Within DFT-LDA, a neutral Mg-on-Zr antisite (site 2 of 2) in MgZr3 [Pmmn] (32-atom cell) is found to have a density of states within about 0.4 eV of the Fermi level of 1.106 states/eV per atom. The (100) surface of Co3Pd [I4/mmm] (7.2 Å film) was studied in DFT (r2SCAN), where its density of states within about 0.2 eV of the Fermi level equals 0.748 states/eV per atom, its spin polarisation near the Fermi level equals -70.37 % and its largest spin moment on one atom equals 2.130 μB. cubic B1 Co6 Pb1 Sn1 [F-43m] was studied in DFT (PBEsol), where its formation energy equals 0.03 eV/atom. Substitutional Ru on the Si site in beta-Y2Si2O7 [C2/m] (x_Ru = 25%) was studied in DFT (r2SCAN) (remark: doubtful), where its theoretical widest gap near the Fermi level equals 2.064 eV. Within DFT (r2SCAN), the (11-20) surface of Nb4NiInC2 [P-6m2] (7.8 Å film) is found to have a density of states within about 0.2 eV of the Fermi level of 0.507 states/eV per atom. orthorhombic Ba1 Mg2 O3(100) surface [Immm] (thickness t = 7.1 Å) was studied in hybrid DFT (HSE06), where its electron affinity equals 1.51 eV. monoclinic Ge2 O6 Sn1 Zn1(001) surface [C2/c] (thickness t = 10.6 Å) was studied in DFT (PBEsol), where its surface energy equals 0.46 J/m2. rhombohedral Cu3 Si2 [R-3m] was studied in DFT (PBEsol), where its density of states within about 0.4 eV of the Fermi level equals 0.285 states/eV per atom. orthorhombic Au5 Cu6 Pt1(001) surface [Immm] (thickness t = 11.8 Å) was studied in r2SCAN+SOC, where its work function equals 4.81 eV. Within HSE06+D3(BJ), a neutral Ta interstitial in trigonal Hf2 S1 Se7 Ta2 [P3m1] (36-site supercell, all Δμ = 0 relative to the elemental phases) (remark: doubtful: it includes the strain energy of another functional's geometry) is found to have a formation energy of 0.93 eV. Within hybrid DFT (HSE06), tetragonal Al4 Mg1 Pd5 [P4/mmm] (remark: doubtful: it includes the strain energy of another functional's geometry) is found to have a formation energy of -1.03 eV/atom. tetragonal Ba1 F1 Ga1 Sb1(100) surface [P4/nmm] (thickness t = 9.6 Å) was studied in r2SCAN+D3(BJ)-ATM+SOC, where its ionization potential equals 3.48 eV. Within DFT (PBEsol), Sr substituting for Ca in BaCaLa2Rh [P2/m] (1 in 6) is found to have a density of states within about 0.4 eV of the Fermi level of 1.138 states/eV per atom. Substitutional W on the Ti site in tetragonal Au2 Ti1 [I4/mmm] (site fraction 1/9) was studied in SevenNet-0 (machine-learned potential), where its substitution energy equals 2.59 eV. orthorhombic La1 Sn1(001) surface [Cmcm] (thickness t = 6.6 Å) was studied in DFT (PBEsol), where its work function equals 3.15 eV. A neutral In-site vacancy in rhombohedral In1 S6 Ti3 [R-3] (periodic cell with 40 atoms) was studied in hybrid DFT (HSE06), where its density of states within about 0.4 eV of the Fermi level equals 0.289 states/eV per atom. tetragonal Nb1 Ru3 Ta1 Ti1(110) surface [P4mm] (thickness t = 6.5 Å) was studied in HSE03, where its work function equals 4.57 eV. A (110)-oriented film of Ag1 In1 Pt1 Sc1 (thickness of about 12 Å, with substitution of the outermost Ag by Hg) was studied in hybrid DFT (HSE06), where its theoretical band gap equals 0.00 eV. orthorhombic La1 Mg2 Pt1(010) surface [Cmcm] (thickness t = 15.5 Å) was studied in PET-OMAD-S (machine-learned potential), where its surface energy equals 0.82 J/m2. A neutral Ir vacancy in BaIr [R-3m] (28-atom cell) was studied in r2SCAN+rVV10 (remark: doubtful), where its density of states within about 0.4 eV of the Fermi level equals 0.792 states/eV per atom, its spin polarisation near the Fermi level equals -10.70 % and its net spin moment of the cell equals 9.455 μB. Substitutional Ge on the Ga site in tetragonal Ga1 Sr1 Zn3 [I4mm] (site fraction 1/5) was studied in DFT (PBEsol), where its density of states within about 0.4 eV of the Fermi level equals 0.411 states/eV per atom. Within DFT (PBEsol), rhombohedral Bi1 Cs1 S1 Se1 [R3m] is found to have a bulk modulus of 38 GPa. Within hybrid DFT (HSE06), substitutional Mn on the Ni site in monoclinic Ge2 Ni1 Si2 Ti3 [Pm] (site fraction 1/4) is found to have a density of states within about 0.4 eV of the Fermi level of 0.365 states/eV per atom, a spin polarisation near the Fermi level of 1.00 %, a net spin moment of the cell of 3.296 μB and a largest spin moment on one atom of 3.894 μB. A neutral Sc-site vacancy (next to 8 In and 4 Sc) in tetragonal Al1 In2 Sc3 [P4/mmm] (periodic cell with 24 atoms) was studied in LAK, where its density of states within about 0.4 eV of the Fermi level equals 0.627 states/eV per atom. Within HISS, Ir substituting for Sn in δ-AuSn [P63/mmc] (1 in 16) is found to have a density of states within about 0.4 eV of the Fermi level of 0.322 states/eV per atom. orthorhombic O5 Si2 Zn1(001) surface [Cmcm] (thickness t = 9.7 Å) was studied in DFT-LDA, where its electron affinity equals 4.70 eV. A (001)-oriented film of In1 La1 Zn2 (~8 Å thick, indexed on the ordered crystal's axes) was studied in DFT (r2SCAN), where its density of states within about 0.2 eV of the Fermi level equals 0.581 states/eV per atom. Fr2SnI4 [I4/mmm] was studied in PET-MAD-S 1.6+D3(BJ) (machine-learned potential), where its bulk modulus equals 14 GPa. Within MACE-MPA-0 (machine-learned potential), substitutional In on the Tl site in tetragonal Ba2 Nb1 O6 Tl1 [I4/m] (site fraction 1/4) is found to have a substitution energy of -2.45 eV. rhombohedral Al28 As13 In7 S1 Sb21 [R3] was studied in BEEF-vdW, where its theoretical gap between filled and empty levels equals 0.000 eV. The (10-10) surface of CsInBr3 [R-3] (9.4 Å film) was studied in MACE-MPA-0 (machine-learned potential), where its surface energy equals 0.12 J/m2. Within HSE12s, the (0001) surface of IrCo2Al4 [R-3m] (12.9 Å film) is found to have a density of states within about 0.2 eV of the Fermi level of 0.562 states/eV per atom.